First-principles data

formula, symmetry, case, functional, E(compound) − E(competing-phase mixture) in PBEsol [meV/atom]
Y₃CaO₂N₂, "P4/mmm, No. 123", compare: mixture, PBEsol against the same mixture relaxed again, 33
Zn₃AgMg₆, "P6₃mc, No. 186", compare: mixture, PBEsol against the same mixture relaxed again, 46
Ag₃Pt, "Pm-3m, No. 221", compare: mixture, PBEsol against the same mixture relaxed again, 41
Ga₂Li, "P6₃/mmc, No. 194", compare: mixture, PBEsol against the same mixture, -2